First-principles data

TiNi (P4/mmm) by PBEsol (remark: doubtful: the cell and its end members may not have kept one structure) -> energy of mixing from Ti and Ni in the Fm-3m structure -395.7 meV/atom
NiTi3 (No. 221) by PBEsol (remark: doubtful: the cell and its end members may not have kept one structure) -> energy of mixing from Ti and Ni in the Fm-3m structure -133.9 meV/atom